Simulation summary

compound	space group	system	theory	remark	result
wurtzite AlN with 25% Dy on the cation sublattice	-	0 GPa, Al<sub>36</sub>Dy<sub>12</sub>N<sub>48</sub> quasirandom supercell, single configuration	HSE	the same calculation in r2SCAN+rVV10 missed its lab check	electromechanical coupling kt² 10.4 %
Mo	Im-3m, cubic	vacancy-mediated Si diffusion, substitutional on the Mo site, paired with V_Mo	optB86b-vdW on r²SCAN geometries	not checked against measurements	migration barrier (in all three dimensions) 1.19 eV; top of the highest hop in which the guest moves (above the lowest guest-vacancy pair) 0.47 eV; solute-vacancy binding energy (positive if they attract) 0.09 eV
H2S adsorbed on bare Rh(111)	-	coverage 1.01 per nm², reacted: split into S (on Rh) and 2 × H (on Rh), 2 S-H bonds opened	vdW-DF2	the same calculation in r2SCAN+rVV10 missed its lab check; other products may be lower	reactive adsorption energy from the gas (negative if exothermic) -2.22 eV
two-atom system of uncharged F and Br in free space	-	head-on impact, CM-frame energies, lowest electronic state obtained	scalar-relativistic Hartree-Fock	not checked against measurements	distance of closest approach (at 1 eV) 1.478 Å; distance of closest approach (at 3 eV) 1.384 Å; distance of closest approach (at 10 eV) 1.232 Å; distance of closest approach (at 30 eV) 1.059 Å; distance of closest approach (at 100 eV) 0.849 Å; distance of closest approach (at 300 eV) 0.646 Å
monoclinic HfO2	P21/c	Mg on Hf's site, net spin 0 μB at charge 0 and 1 μB at charge -1	HISS	one charge is never the lowest (negative U); the carrier changes its orbital on the way; one vibration describes it poorly; the host also self-traps holes; such barriers missed their lab check, and real ones can be far lower	classical capture barrier from the configuration-coordinate curves (hole capture at charge -1) 0.67 eV
amorphous phase of Zn<sub>2</sub>SiO<sub>4</sub>	-	reaction Si-O + H2O → Si-OH + H-O of one molecule with one Si-O bond, at one 1.6 Å bond picked for a low transition state, with the attacked Si bonded to 4 O, and the leaving O to 1 Si and 1 Zn at an angle of 109° to the bond, at the transition state	r²SCAN+rVV10	a learned potential made the glass; other bonds change too; the highest of 2 saddles	imaginary wavenumber with the rest of the glass held still 77 cm-1; distance from the attacked Si to the leaving O 1.68 Å; distance from the attacked Si to the molecule's O 2.77 Å; distance from the molecule's O to the transferred H 1.85 Å; distance from the leaving O to the transferred H 0.98 Å
cubic SrTiO<sub>3</sub>	-	Hf<sub>Sr</sub>	DD-RSH-CAM	-	zero phonon line (hole capture at charge +1) 3.87 eV; relaxation energy (hole capture at charge +1) 1.03 eV; mean phonon energy (hole capture at charge +1) 93 meV; lower bound on the Huang Rhys factor (hole capture at charge +1) 11.1; classical barrier to nonradiative capture (hole capture at charge +1) 1.96 eV; emission peak if radiative (hole capture at charge +1) 2.84 eV
titanium vacancy on the silicon/titanium-terminated (130) face of C49-type TiSi<sub>2</sub>	-	lowest-energy termination, no surface reconstruction	RPBE	the same calculation in r2SCAN missed its lab check on pure metals' adatoms; its lowest form is Si vacancy plus Ti vacancy plus Si adatom; a lower path may exist; uses lower magnetic states in which it wasn't relaxed; this ideal face wouldn't be stable in equilibrium	migration barrier (along [001]) 1.76 eV; activation energy of diffusion, formation plus migration (along [001], stoichiometric crystal at 300 °C) 1.96 eV; migration barrier counted from the lowest metastable state on its path (along [001]) 1.53 eV; saddle-point energy relative to the unreconstructed defect (along [001]) 1.76 eV; migration barrier (across [001]) 3.44 eV; activation energy of diffusion, formation plus migration (across [001], stoichiometric crystal at 300 °C) 3.64 eV
Si	Fd-3m, cubic	PKA on the Si sublattice, primary knock-on atom with 4 bonds to Si, given 14.3 eV of kinetic energy along [0.77 -1 0.16], 43° from head-on with a bonded neighbor, aimed 0.7 Å wide of the Si atom 3.8 Å ahead, one 144-atom simulation at 0 K	r²SCAN molecular dynamics	-	potential energy over the perfect crystal's (at 38.06 fs) 8.76 eV; potential energy over the perfect crystal's (at 57.57 fs) 10.40 eV; potential energy over the perfect crystal's (at 84.37 fs) 12.17 eV
two-atom system of uncharged Ar and I in free space	-	spin-polarized (unrestricted), lowest state found	scalar-relativistic r²SCAN	-	expectation value of S² (0.25 Å apart) 1.52; expectation value of S² (0.3 Å apart) 3.75; expectation value of S² (0.35 Å apart) 3.75; expectation value of S² (0.4 Å apart) 0.76; expectation value of S² (0.45 Å apart) 0.76; expectation value of S² (0.5 Å apart) 3.76
the sublimation 1/2 Cu2(C10H19N2)2(s) → CuC10H19N2(g) (C10H19N2 has SMILES CC(C)(C)N=C1CCC(C)(C)[N-]1)	-	molecular crystal, space group P21/c, 2 formula units per primitive cell	rev-vdW-DF2	this method missed its lab check on differences between like compounds; probably too high, as the crystal has no thermal expansion or disorder; a very soft mode may overstate the entropy and pressure	sublimation entropy at 298 K and 1 bar 236 J/(mol K)
Al-Ti compound Al<sub>3</sub>Ti	I4/mmm, tetragonal	free-standing [100] nanowire (d = 0.46 nm), D022 structure, 4 atoms per repeat, as Al3Ti	RPBE on rescaled r²SCAN geometries	functionals differ widely on its moments	largest atomic magnetic moment 0.88 μB; lowest atomic magnetic moment (negative if opposed to the largest) -0.04 μB; net sum of the atomic magnetic moments (per 4-atom cell) 0.90 μB
amorphous In-Ga-Zn oxide (In:Ga:Zn = 3:1:2)	-	O atom (neighbours Ga at 1.82 Å (which has 4 O), Zn at 2.02 Å (4 O), In at 2.12 Å (5 O); 2.85 Å from the defect) at an O vacancy (charge +1; the missing O was bonded to 1 In, 1 Ga and 2 Zn; nearest metals Zn at 2.1 Å, Zn at 2.1 Å, In at 2.5 Å, Ga at 2.9 Å and Ga at 3.2 Å)	HSE06 on r²SCAN geometries	not checked against measurements; a learned potential made the glass; it may ionize in a larger cell; this form is never the stable one in HSE06	isotropic ¹⁷O hyperfine coupling -41.5 MHz; principal ¹⁷O hyperfine value (smallest in size) -37.6 MHz; principal ¹⁷O hyperfine value (middle in size) -37.9 MHz; principal ¹⁷O hyperfine value (largest in size) -49.1 MHz
bare Ru(0001) surface	-	reaction RuO4 → RuO3* + O* at a full inhibitor layer of (dimethylamino)trimethylsilane (bound by SiMe3(NMe2) → SiC5H14N* + ½ H2; 1.9 per nm²), less one molecule per cell,, 1.57 nm² supercell	r²SCAN+rVV10	an unconfirmed saddle	Bader charge of the reacting O atom at the transition state -0.97 e
a-Si<sub>2</sub>N<sub>2</sub>O surface with 1.7 NH<sub>2</sub> nm⁻², 3.4 OH nm⁻² and 3.4 NH nm⁻²	-	reaction N-H* + HfCl4 → N-HfCl3* + HCl, 1.18 nm² supercell	HSE06-D3(BJ)//r²SCAN+rVV10	r2SCAN+rVV10 missed its lab check on barriers; a lower path may exist; its edge-sharing tetrahedra may be unusually reactive; one patch of a glass that a learned potential made; the slab has a lower form	transition-state energy (relative to the separated reactants) -0.39 eV
clean (100) surface of TiN	-	F atom (bonded to Ti of the surface) of the adsorbed product of the step MoF6 → MoF5* + F*, adsorbate coverage of 0.86 per nm²	r²SCAN ΔSCF on r²SCAN+rVV10 geometries	not checked against measurements; the program warned about the relaxation's electronic state; may be in another magnetic state; the product may have lower forms; may include a change of magnetic state	core-level F 1s binding-energy shift (relative to F bonded to Mo in gaseous MoF6, after adding the adsorbate-free surface's work function) -7.28 eV; final-state (screening) part of the F 1s shift (relative to F bonded to Mo in gaseous MoF6, after adding the adsorbate-free surface's work function) -3.12 eV
(101) surface of α-cristobalite SiO<sub>2</sub> with a single-silanol density of 4.9 nm⁻²	-	etch step (*O)SiF3 + H2O(g) → *OH + SiF3(OH)(g) (H2O breaking the last Si-O back bond), 1.63 nm² surface cell	HSE06-D3(BJ)//r²SCAN+rVV10	r2SCAN+rVV10 missed its lab check on barriers	activation barrier (from the adsorbed state) 1.30 eV; transition-state energy (relative to the separated reactants) 0.76 eV; reverse barrier (from the adsorbed products) 1.07 eV
two-atom system of uncharged C and Hf in free space	-	head-on impact, CM-frame energies, lowest electronic state obtained	scalar-relativistic CCSD(T)	not checked against measurements; lacks spin-orbit coupling, which matters here	distance of closest approach (at 1 eV) 1.394 Å; distance of closest approach (at 3 eV) 1.341 Å; distance of closest approach (at 10 eV) 1.219 Å; distance of closest approach (at 100 eV) 0.833 Å
adlayer of cod on Si-terminated PtSi(011) (axes b < a < c)	-	1.58 nm² cell, cod: 1,5-cyclooctadiene	RPBE//rev-vdW-DF2	not checked against measurements; a forced packing, past saturation	mean adsorption energy per adsorbate (negative if bound) (3.8 per nm²) 0.86 eV
a-MoO<sub>3</sub> surface (4.1 OH nm⁻²) representing the native oxide of molybdenum	-	HfCl4 adsorbed on a full inhibitor layer of aniline (bound by aniline + OH* → C6H6N* + H2O; 2.7 per nm²), less one molecule per cell,, 1.46 nm² supercell, gas pressure 10 Pa	transition-state theory on r²SCAN+rVV10	not checked against measurements; one patch of a glass that a learned potential made; with estimated vibrations	log10 of the equilibrium fractional coverage by the intact molecule, ignoring reactions (250 °C) -0.6
tetragonal (P42/nmc) ZrO<sub>2</sub> doped with 6.25 at.% C (cation basis)	-	0 GPa, Zr<sub>30</sub>C<sub>2</sub>O<sub>64</sub> quasirandom supercell, single configuration	HSE	not checked against measurements; the tetragonal cell is distorted, and is tetragonal only on average	shortest edge of the pseudocubic cell 5.099 Å; middle edge of the pseudocubic cell 5.103 Å; longest edge of the pseudocubic cell 5.199 Å
(0001) surface of β-Si<sub>3</sub>N<sub>4</sub> bearing 6.0 NH<sub>2</sub> and 6.0 NH per square nanometer	-	loss peak (mostly the Mo-N stretch of N bonded to Mo and Si) in the infrared difference spectrum (after less before, reacting groups only, field normal to the surface, 20 cm-1 line width) of the step N-MoCl4* + NH3 → N-MoCl3(NH2)* + HCl (earlier: MoCl5 binds at N-H and loses Cl as HCl; one surface proton had also moved), cell area 1.5 nm²	r²SCAN+rVV10	such values missed their lab check in r2SCAN+rVV10; the product may have lower forms	harmonic wavenumber 1094 cm-1
Al(Me-amd)I adsorbed on Al/Ir-terminated IrAl(110)	-	Me-amd: N,N'-dimethylacetamidinate	rev-vdW-DF2	some starts fell apart, so it may be short-lived	shortest bond from adsorbate Al to surface Ir 2.38 Å; shortest bond from adsorbate Al to surface Al 3.16 Å; shortest bond from adsorbate I to surface Ir 2.80 Å; Al-N bond length within the adsorbate 1.92 Å; longest C-N bond length within the adsorbate 1.45 Å; Al-C bond length within the adsorbate 2.33 Å
wurtzite ZnO with 25% Ca on the cation sublattice	-	0 GPa, Zn<sub>36</sub>Ca<sub>12</sub>O<sub>48</sub> quasirandom supercell, single configuration	HSE	this method missed its lab check	calculated band gap (counting any defect levels) 3.11 eV
gaseous SiMe2(NC4H8)⁺	-	singlet, cation of: dimethyl(pyrrolidino)silicon	ωB97X-D3(BJ)	-	zero-point energy 5.332 eV
clean (10-10) surface of AlN	-	etch step (*Cl)2(*N)AlCl → the surface without it + AlCl3(g) (AlCl3 leaving; once the site has reacted with 3 Cl2), 0.93 nm² surface cell	RPBE//r²SCAN+rVV10	not checked against measurements; no saddle was found	activation barrier 1.08 eV
one oxygen atom incorporated on the rhodium sublattice of RhAl at 0.2 Å below the Al/Rh-terminated (110) face	-	O does not stay on-site when relaxed	r²SCAN+rVV10 on rescaled rev-vdW-DF2 geometries	the same calculation in rev-vdW-DF2 missed its lab check on pure metals; metastable, as the impurity lies lower away from the site	substitution energy (O taken from gaseous H2O minus H2, Rh returned to solid Rh) 1.75 eV
perovskite PbHfO3	-	stress-free, space group R3c, pseudocubic axes a ≤ b ≤ c	r²SCAN+rVV10	not checked against measurements	mean bond angle at the anions that join octahedra 162.3 degrees; largest deviation of a cell angle from 90° 0.2 degrees
the gas-phase dissociative electron attachment e⁻ + GeH(NMe2) → GeH⁻ + NMe2	-	-	r²SCAN-D4//ωB97X-D3(BJ)	not checked against measurements	thermochemical threshold energy at 0 K 1.84 eV
one silver atom incorporated on the molybdenum sublattice of Mo<sub>3</sub>Si at 0.6 Å below the silicon-terminated (110) face	-	-	RPBE on rescaled rev-vdW-DF2 geometries	the same calculation in rev-vdW-DF2 missed its lab check on pure metals	substitution energy (Ag taken from solid Ag, Mo returned to solid Mo) 0.81 eV; segregation energy (from the like site 4.1 Å deep, negative if this site is favored) -2.00 eV
the gas-phase reaction Rh(EtCp)(CO)2 → Rh(EtCp)(CO) + CO	-	-	a collision-limit estimate on ωB97M(2)//PBE0-D3(BJ)	not checked against measurements; a ground state's spin is unsure	log10 of an upper bound on the high-pressure rate constant in s⁻¹ (200 °C) -7.3; log10 of an upper bound on the high-pressure rate constant in s⁻¹ (300 °C) -2.9; log10 of an upper bound on the high-pressure rate constant in s⁻¹ (400 °C) 0.3
gaseous SiCpH2	-	name: (cyclopentadienyl)dihydridosilicon	ωB97M-V//ωB97X-D3(BJ)	-	Si 3p share of the extra electron's orbital in the rearranged anion 65 %; Si 3s share of the extra electron's orbital in the rearranged anion 22 %; H 1s share of the extra electron's orbital in the rearranged anion 7 %; C 2p share of the extra electron's orbital in the rearranged anion 5 %; root-mean-square radius of the extra electron's orbital in the rearranged anion 1.8 Å